First-principles data

1. low-cristobalite SiO2 (101) facet terminated by single silanols at 4.9/nm², Sb atom (in C8H23OSb2Si2; bonded to O and Sb, and to O of the surface) of the adsorbed product of the step O-Sb(OEt)2* + Sb(SiMe3)3 → O-Sb(OEt)(Sb(SiMe3)2)* + SiMe3(OEt) (earlier: Sb(OEt)3 binds at O-H and loses OEt as EtOH), θ = 0.61 nm⁻²: r2SCAN ΔSCF on r2SCAN+rVV10 geometries (remark: not checked against measurements; the product may have lower forms) initial-state part of the Sb 3d5/2 shift (relative to Sb bonded to 3 O in gaseous Sb(OEt)3) 0.85 eV